DFT-PBEsol predicts that a Cu-for-Ni substitution in CaNiN [No. 131] (1 in 8) has an average DOS within approximately ±0.4 eV of the Fermi level of 0.476 states/eV per atom, a spin polarization near EF of -4.46 % and a largest on-site spin moment of 0.476 Bohr magnetons. DFT-PBEsol gives Sc₂ZrN₃ [No. 164] an average DOS within approximately ±0.4 eV of the Fermi level of 0.173 states/eV per atom. DFT-r2SCAN predicts that a neutral H interstitial defect in Hf₂ZrRhAu₂Al₃ [No. 38] (36-atom cell) has an average DOS within approximately ±0.4 eV of the Fermi level of 0.437 states/eV per atom. DFT-r2SCAN gives Hf3Zr3IrSb2 [P31m] an average DOS within approximately ±0.4 eV of the Fermi level of 0.675 states/eV per atom.